DFT results

At the DFT (PBEsol) level, the (10-11) surface of YFe6Si6 in P6/mmm (3.7 Å film) shows a calculated band gap of 0.0 eV.
At the HISS level, a (0 0 1)-oriented surface of Ni4Co4Fe in I4/mmm (6.9 Å film) shows a calculated band gap of 0.0 eV.